Q: What does PBEsol+DMFT give for trigonal Hf2 In1 Pd3 (space group P$\bar{3}$m1, no. 164)?
A: The largest lasting moment of a d shell in the paramagnet is 0.022 μB and the largest instantaneous moment of a d shell is 0.824 μB.

Task: estimate the DFT-HSE06 result for a (100)-oriented tetragonal Ga2 In1 La1 Pt1 surface (space group P4/nmm, no. 129) (6.6 Å slab).
Answer: calculated band gap 0.00 eV

Task: estimate the DFT-r2SCAN result for half-Heusler MgNiSb (space group F-43m).
Answer: density of states within about 0.4 eV of the Fermi level 0.464 states/eV per atom

Task: estimate the DFT (LDA) result for hexagonal Sc5 Te3 (space group P6$_{3}$/mcm, no. 193).
Answer: density of states within about 0.4 eV of the Fermi level 0.896 states/eV per atom

Task: estimate the DFT-r2SCAN result for N substituting for S (next to 3 Cu and 1 Ge) in Cu2GeS3 (space group Imm2) (1 in 15).
Answer: density of states within about 0.4 eV of the Fermi level 0.194 states/eV per atom

Q: What does DFT-HSE06 give for gallium substituting for zinc in tetragonal Mg5 O6 Zn1 (space group P4/mmm, no. 123) (1 in every 4 substituted)?
A: The calculated widest gap near the Fermi level is 3.866 eV and the calculated gap between filled and empty levels is 0.000 eV.

Q: What does DFT-HSE06 give for MnPd4Zn3 (space group Pmmm)?
A: The longitudinal speed of sound in a polycrystal is 4.758 km/s, the transverse speed of sound in a polycrystal is 2.495 km/s and the elastic Debye temperature is 340.7 K.

Q: What does DFT-PBEsol give for Ir2MnTe6 (space group C2/m)?
A: The lowest optical phonon at the zone centre (negative if imaginary) is 63.49 cm⁻¹.

Task: estimate the DFT-PBEsol result for a (001) thin film of F3 In1 Li1 (thickness ≈ 13 Å, indices referred to the ordered cell).
Answer: work function 5.43 eV

Q: What does DFT-r2SCAN give for Hf7TiMo6 (space group Pm)?
A: The mean distance from Ti to its 8 nearest neighbours is 2.853 Å and the mean distance from Hf to its 8 nearest neighbours is 2.905 Å.

Q: What does DFT-HSE06 give for neutral antisite tungsten on the niobium sublattice in orthorhombic Nb1 Ru1 Ti1 W1 (space group Pmmm, no. 47) (32-site supercell, all Δμ = 0 relative to the elemental phases) (remark: doubtful: it includes the strain energy of another functional's geometry)?
A: The formation energy is 0.36 eV.

Q: What does DFT-PBEsol give for a neutral iron vacancy (6-fold site) in rhombohedral Cr3 Fe2 Mg1 O8 (space group R3m, no. 160) (28-site supercell, all Δμ = 0 relative to the elemental phases)?
A: The formation energy is 0.25 eV.

Task: estimate the DFT-HSE06 result for trigonal Hg1 S3 Te3 Zn5 (space group P3m1, no. 156).
Answer: calculated widest gap near the Fermi level 0.288 eV and calculated gap between filled and empty levels 0.288 eV

Q: What does r2SCAN+D3(BJ)-ATM give for CaLa2ZrO6 (space group R-3) (remark: doubtful: it includes the strain energy of another functional's geometry)?
A: The formation energy is -3.66 eV/atom.

Q: What does WC give for a (110)-oriented cubic Mn2 Si1 W1 surface (space group Fm$\bar{3}$m, no. 225) (10.1 Å slab) (remark: doubtful: it includes the strain energy of another functional's geometry)?
A: The surface energy is 3.04 J/m2.

Q: What does DFT-HSE06 give for a neutral antimony vacancy in a sheet of As1 O3 Sb1 (simulation box of 30 atoms) (remark: doubtful)?
A: The electron affinity is 5.28 eV.

Q: What does DFT-r2SCAN give for a neutral lithium vacancy in monoclinic Ir1 K3 Li1 O4 (space group C2/c, no. 15) (simulation box of 36 atoms)?
A: The mean outward shift of the defect site's first shell of neighbours is 0.079 Å and the largest shift of a host atom is 0.116 Å.

Q: What does r2SCAN+rVV10 give for antimony substituting for zirconium (next to 6 S) in trigonal S3 Se2 Te1 Zr3 (space group P3m1, no. 156) (1 in every 12 substituted)?
A: The density of states within about 0.4 eV of the Fermi level is 0.123 states/eV per atom.

Task: estimate the DFT-HSE06 result for a (100)-oriented tetragonal Co1 Fe1 Pd2 surface (space group I4/mmm, no. 139) (3.7 Å slab) (remark: doubtful: the cells may be in different spin or electronic states, so their differences needn't come from the stated change).
Answer: magnetic moment 1.58 μB/atom

Task: estimate the SevenNet-l3i5 (machine-learned potential) result for trigonal Al2 Ge1 O6 Si1 (space group P31m, no. 157).
Answer: transverse speed of sound in a polycrystal 4.362 km/s and elastic Debye temperature 636.1 K

Q: What does SG4 give for monoclinic Ge3 Si5 Ti4 (space group Cm, no. 8)?
A: The energy of mixing from TiSi2 and TiGe2 in the Cmcm structure is 16.82 meV/atom.

Q: What does HISS give for a (10$\bar{1}$0)-oriented hexagonal In3 Ir2 Sc3 surface (space group P$\bar{6}$2m, no. 189) (6.4 Å slab)?
A: The calculated band gap is 0.00 eV.

Task: estimate the r2SCAN+D3(BJ) result for an ultrathin sheet of monoclinic Au1 P1 S2 (space group Pm, no. 6) (1 ML) (remark: doubtful).
Answer: electron affinity 3.91 eV

Task: estimate the DFT-PBEsol result for rhombohedral Ca1 Cs1 I3 (space group R$\bar{3}$c, no. 167).
Answer: electron effective mass 0.55 m_e